DFT results

| crystal | system | method | remark | PE vs. resting slab + distant projectile [eV] |
|---|---|---|---|---|
| adsorbate-free monoclinic HfO2(-111) | one impact of a neutral 50 eV Ar atom, incident along the normal, aimed at a point 0.1 Å from the highest Hf atom, on a line that passes 1.69 Å from O at the top and 0.10 Å from Hf 0.9 Å below the top, slab at 0 K, at the moment of the greatest force on the projectile | r2SCAN+rVV10 on r2SCAN geometries | not checked against measurements; the pseudopotentials make the closest collision's repulsion too high; one trajectory, not a mean | 41.19 |